DFT-r2SCAN run on β-silver bismuth diselenide finished: mass per unit volume = 7.93 g cm⁻³, decomposition energy (negative if stable) = -2 meV per atom, E_coh = 2.87 eV per atom [expt.: AgBiSe2 (room-temperature phase, hexagonal, P-3m1): density = 7.94 g/cm³ (298 K, X-ray)]
DFT-r2SCAN run on V2CP MAX phase finished: formation energy from the elements = -0.78 eV per atom
DFT-r2SCAN run on MgAc2Si3O10 (P-1, No. 2) (remark: without LO-TO splitting) finished: highest-frequency Γ mode without LO–TO splitting = 959 cm-1
DFT-PBEsol run on Sb2Se2S (P21/m) finished: mean atomic volume = 25.8 Å3/atom
DFT-r2SCAN run on GaLaSi (I4_1md, No. 109) finished: mean atomic volume = 22.5 Å3/atom
a learned potential, harmonic, on a structure that the potential relaxed and DFT didn't run on BiK2CsO4 (Pmn2_1, No. 31) finished: lowest zone-center optical phonon frequency (MLIP, imaginary shown as negative) = 38 cm-1, ML-potential frequency of the top Gamma-point phonon excluding the LO shift = 637 cm-1, lowest vibrational wavenumber among modes that double the unit cell (machine-learned force field, negative when imaginary) = -27 cm-1, largest imaginary phonon frequency from a machine-learning potential (given as negative, 0 if none) = -27 cm-1, upper limit of the phonon spectrum predicted by an ML potential = 650 cm-1
r²SCAN+rVV10 run on antimonous chloride (P6_3/mmc, No. 194) finished: net spin moment = 0.00 μB/atom
r²SCAN+D4 run on AcTeBr (Pmmn, No. 59) finished: mass per unit volume = 5.77 g cm⁻³